Calculated properties

Ge(100)-(2×1), with one H on each dimer atom, etch step (*Ge)2GeI2 → the surface without it + GeI2(g) (GeI2 leaving; once the site has reacted with 1 HI), 1.28 nm² cell by rev-vdW-DF2//r2SCAN+rVV10 (remark: r2SCAN+rVV10 missed its lab check on desorption) -> reaction energy for infinitely separated products 1.84 eV, desorption energy of the gas-phase product 0.76 eV
zircon-type HfSiO4, antisite Si on the Hf sublattice next to Al at the Si position (SiHf–AlSi), charge 0, spin 1/2, about C1 symmetry, nucleus: O with 1 Si at 1.78 Å and 1 Al at 1.87 Å, with the most spin by DFT-HSE06 (remark: a lower, rearranged state exists) -> principal component of A(¹⁷O) with the smallest absolute value -0.96 MHz, principal component of A(¹⁷O) with the second-largest magnitude -1.76 MHz, ¹⁷O principal hyperfine coupling constant (largest in magnitude) -255 MHz, core-polarisation term of the isotropic ¹⁷O HFCC 71.3 MHz
pristine Cu2O(111) after adsorption of 9.7 HCl/nm², reaction HCl(g) → HCl(surface, split or whole), 1.24 nm² cell by rev-vdW-DF2//r2SCAN+rVV10 (remark: not checked against measurements; a rebuilt layer, which a real surface needn't reach) -> average ΔE of reaction over the coverage range from zero to the present coverage -1.28 eV, mean ΔE_rxn from 7.3 nm⁻² up to this coverage -0.94 eV
lone Ni adatom on biaxially stretched graphene (1.5% tensile strain) by transition-state theory on rev-vdW-DF2 with r2SCAN+rVV10's prefactor (remark: the same calculation in r2SCAN+rVV10 missed its lab check on barriers) -> per-path rate constant for hopping in the lowest-barrier direction at 25 °C 5e+08 s⁻¹, per-path rate constant for hopping in the lowest-barrier direction at 100 °C 3e+09 s⁻¹, per-path rate constant for hopping in the lowest-barrier direction at 250 °C 2.4e+10 s⁻¹, per-path rate constant for hopping in the lowest-barrier direction at 400 °C 7.5e+10 s⁻¹
(0001) face of beta-Si3N4 carrying 6.0 NH2 sites and 6.0 NH sites per nm², band of the Si-N stretch of NH bonded to Hf and Si (one mode per cell) at the reacting site after the step N-H* + Hf(MeCp)2Me(OMe) → N-Hf(MeCp)2(OMe)* + CH4, 1.5 nm² cell by rev-vdW-DF2 (remark: not checked against measurements; the product may have lower forms) -> IIR per cell (E ⊥ surface) 140 km/mol
free-molecule process AlF3(thf) + e⁻ → AlF2(thf)⁺ + F⁻ + e⁻, thf: tetrahydrofuran by CCSD(T)//ωB97X-D3(BJ) (remark: not checked against measurements) -> thermodynamic threshold (T = 0 K) 9.60 eV
amorphous indium gallium zinc oxide with an atomic ratio of In:Ga:Zn = 2:1:3, Ga atom (bonded to 5 O; 2.34 Å from the defect) at interstitial H (charge -1; as a hydroxyl; nearest metals Ga at 2.3 Å, In at 2.7 Å, Zn at 2.7 Å, In at 2.9 Å and In at 3.0 Å) by DFT-r2SCAN (remark: such values missed their lab check; a learned potential made the glass; the structure isn't a minimum in HSE06; it may ionize in a larger cell; metals trap two of the electrons, and in HSE06 such forms are almost never as stable as charge +1) -> NQCC C_Q for Ga-71 -14.6 MHz, quadrupolar asymmetry 0.09
Rh(CH2CHCHCH2)Cp adsorbed on Rh(100) by rev-vdW-DF2 (remark: this method missed its lab check; an adsorbate's ring lies on the surface, and has nearly left its metal) -> formation energy (against Rh(CH2CHCHCH2)Cp(g)) -3.98 eV, E_form (ref. Rh(s), CH4(g), H2(g)) 6.92 eV
GaInZnO4 in R3m, V_O, ordered model, (3 Ga + 1 Zn)-coordinated O site, charge +2, no free-carrier scattering, 1e20 defects/cm³ by r2SCAN + T-matrix and Boltzmann transport (remark: this method missed its lab check on dopants that give free carriers; the defect's scattering is probably a little low; the change in the bonds probably reaches beyond the atoms calculated; the real, disordered material conducts heat much less well; a lower structure may have been missed; this charge state may not be the stable one) -> κph(300 K) along c 15.3 W/mK
aqueous conversion of [Mn(H3SiO4)(OH)(H2O)4] (octahedral, sextet, ligand bound by 1 O, protonated at O ×3) to [Mn(H3SiO4)(OH)(H2O)3] (trigonal bipyramidal, sextet, ligand bound by 1 O, protonated at O ×3), balanced by liquid water; ligand, in any protonation state: silicate by ωB97M-V/SMD//B3LYP-D4 with no outer waters (remark: not checked against measurements) -> standard Gibbs free energy change at 25 °C 1.0 kJ/mol
diamond cubic Si in Fd-3m, substitutional S impurity next to a substitutional Au impurity (SSi–AuSi), net spin 2 μB at charge +1 and 1 μB at charge 0 by DFT-r2SCAN (remark: the spin is unsure; such energies were too low in their lab check) -> vertical emission energy for radiative electron capture at charge state +1 0.33 eV, vertical absorption energy for exciting an electron from the defect at charge 0 to the conduction band 0.58 eV, vertical transition energy for radiative hole capture, initial charge state 0 0.20 eV, vertical optical ionization energy, hole to the valence band, initial charge state +1 0.44 eV
amorphous SiO2 on amorphous InGaZnO4, O atom (bonded to 1 Zn at 1.99 Å and 2 In at 2.04 Å; 3.5 Å from the defect's centre; 1.2 Å into the amorphous InGaZnO4 from the interface) at an O vacancy with added H (charge +1; 1.3 Å into the amorphous SiO2 from the interface) in a stack by r2SCAN ΔSCF on HSE06 geometries (remark: atoms' shifts narrowly missed their lab check; one small model of the interface; includes a wider rearrangement of the stack; atoms move off their sites; the passivant doesn't stay bonded at the defect; a lower structure may be missing) -> ΔEB(O 1s) relative to the same atom in the defect-free system 0.07 eV
Al(acac)(CH3)2(a) = Al(acac)(CH3)(a) + CH3(a) on Cu(111), acac: acetylacetonate by harmonic transition-state theory on r2SCAN+rVV10//rev-vdW-DF2 (remark: the same calculation in rev-vdW-DF2 missed its lab check on barriers) -> log10(kf/s⁻¹) at 200 °C 6.1, log10(kf/s⁻¹) at 300 °C 7.1, log10(kf/s⁻¹) at 400 °C 7.7, 300 °C reverse rate constant per site at unit coverages, log10(k/s⁻¹) 4.2, log10 of the reactive sticking coefficient at 300 °C -2.0
LiF in Fm-3m, in tension along [100], other stresses relaxed by DFT-r2SCAN -> lateral strain ε_lat normal to the plane containing the load axis and [010] at 1% longitudinal tensile strain -0.2 %, lateral strain ε_lat normal to the plane containing the load axis and [010] at 2.5% longitudinal tensile strain -0.6 %, lateral strain ε_lat normal to the plane containing the load axis and [010] at 5% longitudinal tensile strain -1.2 %, lateral strain ε_lat normal to the plane containing the load axis and [010] at 7.5% longitudinal tensile strain -1.6 %
gas-phase protolysis ScCp2Cl + HCOOH → Sc(HCOO)CpCl + CpH by ωB97X-D3(BJ) -> ΔrS(298 K, 1 bar) 9.3 J/(mol K), zero-point energy difference (products minus reactants) -4.3 kJ/mol
monoclinic ZrO2 in P21/c, F on O's site next to Si on Zr's site, charge 0, spin 1/2, on the O site with 4 Zr at a mean 2.21 Å, about C1 symmetry, nucleus: F with 3 Zr at 2.21 to 2.33 Å and 1 O at 2.48 Å, part of the defect, 2.76 Å from the atom with the most spin by DFT-HSE06 (remark: this charge is never the stable one; in a test radical the isotropic part was over 25% off the all-electron value) -> ¹⁹F principal hyperfine coupling constant (smallest in magnitude) 250 MHz, principal value of A(¹⁹F) with the second-largest magnitude 251 MHz, principal value of A(¹⁹F) with the largest magnitude 345 MHz, core contribution to the ¹⁹F Fermi-contact hyperfine coupling -15.8 MHz